Calculated properties

* parallel bilayer of GaSe-type AlSe on ZrS2 sliding from AbC AbbA to AbC BccB stacking, sites lettered from the bottom, anions in capitals, strained to a common lattice: r2SCAN+rVV10 (remark: not checked against measurements) sliding barrier (out of AbC AbbA stacking) 18.43 meV per unit cell, sliding barrier per area (out of AbC AbbA stacking) 1.546 meV/Å², sliding barrier (out of AbC BccB stacking) 7.51 meV per unit cell, peak interlayer shear stress (out of AbC AbbA stacking) 327 MPa
* clean In₀.₅Ga₀.₅As(110) surface, etch step HF(g) → F (on 1 Ga) + H (on 1 As) (HF splitting its H-F bond, starting over Ga and As), 1.46 nm² cell: RPBE//r2SCAN+rVV10 (remark: not checked against measurements; the alloy is an ordered stand-in) adsorption energy before reaction (negative if bound) -0.22 eV, reaction energy (from the separated reactants to the product) -0.33 eV, energy of the same dissociation (from the separated reactants to its lowest product found, which may be bonded otherwise than in the equation) -0.52 eV
* amorphous In-Zn mixed oxide with a molar In-to-Zn ratio of 1:5, O atom (bonded to 4 Zn; 2.68 Å from the defect) at interstitial H (charge +1; as a hydroxyl; nearest metals Zn at 2.4 Å, Zn at 2.4 Å, Zn at 2.5 Å, Zn at 2.8 Å and Zn at 2.8 Å): HSE06 on r2SCAN geometries (remark: such values missed their lab check; a learned potential made the glass) quadrupole coupling C_Q of ¹⁷O -2.09 MHz
* 4H-SiC, complex formed by Sc on the Si site and F on the C site, 4H polytype, charge +2, on the C site with 4 Si at 1.88 to 1.90 Å and the Si site with 4 C at 1.88 to 1.89 Å: r2SCAN (remark: such values missed their lab check) initial-state C 1s binding-energy shift from the perfect crystal (one atom 2.9 Å from the defect's centre) 1.46 eV, initial-state C 1s binding-energy shift from the perfect crystal (one atom 3.1 Å from the defect's centre, the lower in value of 2 sorts there) 1.04 eV, initial-state C 1s binding-energy shift from the perfect crystal (one atom 3.1 Å from the defect's centre, the higher in value of 2 sorts there) 1.12 eV, initial-state C 1s binding-energy shift from the perfect crystal (one atom 3.2 Å from the defect's centre, the lower in value of 2 sorts there) 1.20 eV, initial-state C 1s binding-energy shift from the perfect crystal (one atom 3.2 Å from the defect's centre, the higher in value of 2 sorts there) 1.36 eV, initial-state Si 2p binding-energy shift from the perfect crystal (one atom 3.3 Å from the defect's centre) 0.57 eV
* C vacancy with added H near the interface of nitrided SiO2 on the polar faces of 4H-SiC, 3.8 Å into the 4H-SiC from interface 1, the Si face, (0001), of 4H-SiC against nitrided SiO2: HSE06 (remark: one site in one model; shallow levels aren't counted; the passivant doesn't stay bonded at the defect; the defect moves or rebonds away from this site) stable charge with the Fermi level at the VBM of 4H-SiC 3 e, stable charge with the Fermi level at the CBM of 4H-SiC -1 e
* a-In–Ga–Zn–O with cation ratio In:Ga:Zn = 3:2:1, O atom (neighbours Ga at 1.83 Å (which has 4 O), In at 2.08 Å (5 O), In at 2.23 Å (6 O); 2.41 Å from the defect) at an O vacancy holding one H (charge -1; as H on metal; the missing O was bonded to 2 In and 2 Ga; nearest metals Ga at 1.7 Å, Ga at 1.9 Å, In at 2.9 Å, In at 3.4 Å and In at 3.4 Å): r2SCAN (remark: not checked against measurements; a learned potential made the glass; it may ionize in a larger cell; metals trap two of the electrons, and in HSE06 such forms are almost never as stable as charge +1; includes a lasting rearrangement of the glass; without the cell's charged background, about 0.2 eV higher per unit of positive charge; with the core hole its sign may differ) initial-state O 1s binding-energy shift (relative to its element's mean in the defect-free film) 0.40 eV, initial-state O 1s binding-energy shift (relative to the same atom without the defect) 0.94 eV
* tetragonal SrTiO₃ (I4/mcm), complex formed by H at an interstitial site and Al on the Ti site, charge 0, C1 but nearly Cs symmetry, local vibrational mode: the 3rd highest of 3, a bend or wag of H across its bond to O: r2SCAN (remark: the perfect host has unstable modes in r2SCAN; may lie within the host's longitudinal optical band) share of the mode's kinetic energy (on the defect's H) 0.52, share of the mode's kinetic energy (on a nearby O, the higher in share of 2 such) 0.15, share of the mode's kinetic energy (on a Ti 2.22 Å from the defect's H) 0.05, share of the mode's kinetic energy (on an O 0.97 Å from the defect's H) 0.03, share of the mode's kinetic energy (on a nearby O, the lower in share of 2 such) 0.02, angle of the motion from the c axis (for the defect's H) 9 degrees
* an O dangling bond (backed by one Hf) near the interface of amorphous HfO2 on monolayer MoS2, 1.4 Å into the amorphous HfO2 from interface 1, total charge 0, reaction: O-H + H′2 → O-H′ + HH′: HISS (remark: one path at one site in one model; not checked against measurements) energy of the initial state relative to the neutral passivated site alone and H2 in the gas 0.38 eV, energy of the final state relative to the neutral passivated site alone and H2 in the gas 0.38 eV